Calculated properties

MACE-MPA-0 (machine-learned potential) predicts that NbO₈TaY₂ (P-1, triclinic) has a θD from elastic constants of 517.1 K.
PET-OMat-S (machine-learned potential) predicts that γ′-AlCo₃ has a θD from elastic constants of 360.5 K.
MACE-MPA-0 (machine-learned potential) gives CSi₉Sn₂ (P3, trigonal) a θD from elastic constants of 363.7 K.
PET-OMAD-S (machine-learned potential) gives Ga2PAs (Pmn21) a θD from elastic constants of 347.4 K.
PET-MAD-S 1.6 (machine-learned potential) gives InGaAl2Sb4 (Cm) a θD from elastic constants of 242.1 K.
r²SCAN predicts that GeLaNbO₈Si (I-4m2, tetragonal) has a θD from elastic constants of 541.4 K.
PET-MAD-S 1.6 (machine-learned potential) predicts that Ge₄STe₃ (Pm-3m, cubic) has a θD from elastic constants of 290.2 K.
PBE predicts that AgF₄KLi₂ (I-4, tetragonal) has a θD from elastic constants of 257.7 K.
EAM (force field) gives Ag₃Pt (Pm-3m, cubic) a θD from elastic constants of 240.9 K.
LDA predicts that Cl₄Li₃Na (Pm-3m, cubic) has a θD from elastic constants of 432.2 K.
SevenNet-0 (machine-learned potential) gives CoNi₃Pd₄ (R-3m, rhombohedral) a θD from elastic constants of 316.6 K.
PET-MAD-S 1.6 (machine-learned potential) gives Pd4GeSi3 (Pm) a θD from elastic constants of 370.0 K.
PET-OMat-S (machine-learned potential) gives Al₂As₂In₂PSb (Cmmm, orthorhombic) a θD from elastic constants of 228.4 K.
PBEsol gives CGeSi₄ (P3m1, trigonal) a θD from elastic constants of 514.7 K.
PBEsol gives HfTiC2 (P4/mmm) a θD from elastic constants of 653.1 K.
PET-OMat-S (machine-learned potential) predicts that HfN₂Zr (P4/mmm, tetragonal) has a θD from elastic constants of 516.7 K.